First-principles data

Calculations on an ordered monolayer of the alkyne C8H6 (R-C≡CH → RCC* + ½ H2, R = phenyl) on bare Ni(111) surface (3.85 molecules per nm², 2 per cell) with rev-vdW-DF2 (remark: this kind of calculation missed its lab check; such tilts were far too large) yield a mean tilt angle θ of the tails relative to the surface normal of 24.5 °. With rev-vdW-DF2, we obtain for an ordered monolayer of the aminosilane C11H19NSi (O-H* + R-SiMe2(NMe2) → O-SiMe2R* + HNMe2, R = benzyl) on OH-terminated α-quartz SiO2(0001) with 9.7 geminal OH groups per nm² (1.95 molecules per nm², 2 per cell) (remark: this kind of calculation missed its lab check; such tilts were far too large) a mean tilt angle θ of the tails relative to the surface normal of 25.5 °. With rev-vdW-DF2, we obtain for an ordered monolayer of the carboxylic acid C11H5F17O2 (R-COOH → RCOO* + H*, R = 1H,1H,2H,2H-perfluorodecyl, H* on a surface anion) on bare β-Ga2O3(010) (2.91 molecules per nm², 2 per cell) (remark: this kind of calculation missed its lab check; such tilts were far too large) a mean tilt angle θ of the tails relative to the surface normal of 44 °. Calculations on an ordered monolayer of the amine C4H11N (R-NH2 → RNH2*, R = butyl) on pristine TiN(100) (3.2 molecules per nm², 2 per cell) with rev-vdW-DF2 (remark: this kind of calculation missed its lab check; such tilts were far too large) yield a mean tilt angle θ of the tails relative to the surface normal of 65.5 °.